First-principles data

tetragonal RbFe2As2 in I4/mmm, #139 by PBEsol => N(E) within ~0.2 eV of E_F 0.811 states/eV per atom, spin polarization P close to the Fermi level -63.92 %, largest on-site spin moment 0.905 Bohr magnetons
triclinic Nb8As5P3 in P1, #1 by LDA => calculated bandgap energy 0.00 eV
tetragonal Be2SiGeAs4 in I-4, #82, V_As^0, 32-atom cell by PBE => largest on-site spin moment 0.120 Bohr magnetons
trigonal TaSn2Se6 in P-3m1, #164, Bi_Sn, 1 in 8 by rev-vdW-DF2 (remark: doubtful: it includes the strain energy of another functional's geometry) => energy of substitution 0.77 eV
orthorhombic GaAlN2(100) surface in Pmn21, #31, 4.8 Å film by HSE06@PBE => CBM depth below vacuum 3.56 eV
rhombohedral Ti2CN(10-10) surface in R-3m, #166, 4.4 Å film by PBE => surface formation energy 3.71 J m⁻²
orthorhombic GeSi3(001) surface in Cmcm, #63, 3.9 Å film, hydrogen-capped by PBE => surface energy γ relative to the bulk crystal and gas-phase H2 0.165 J m⁻²
beta1-NiZn(110) surface in P4/mmm, #123, 9.4 Å film by LDA => work function 4.48 eV
RuCo3Ni2 in Pmmm by r²SCAN => net magnetic moment μ 1.26 μB/atom
hexagonal PdCo2(10-10) surface in P63/mmc, #194, 14.5 Å film by PBEsol => work function 4.34 eV
Sb (elemental antimony), (0001) film, about 15 Å thick, with Bi for the outermost Sb by PBEsol => mean NN distance 2.945 angstrom, thickness excluding van der Waals radii 12.79 angstrom, nearest-neighbor distance between a substituted site and the rest of the film 2.970 angstrom
Sn2SeS3, S_Sn^0 (next to 4 S and 2 Se) in a sheet, 36-atom cell by PBE => CBM depth below vacuum 5.33 eV
rhombohedral SnCSi6(11-20) surface in R3m, #160, 3.8 Å film by PBE => surface formation energy 0.78 J m⁻²
orthorhombic Li2TaNbO6 in Amm2, #38 by HSE06 => calculated bandgap energy 4.89 eV
tetragonal SnSiO4 in P-421m, #113, V_Sn^0, 24-atom cell by SCAN => total spin magnetic moment of the cell 4 Bohr magnetons, largest on-site spin moment 0.498 Bohr magnetons
MnCdV2O7 in C2 by PET-OMat-S (machine-learned potential) => bulk elastic modulus 83 GPa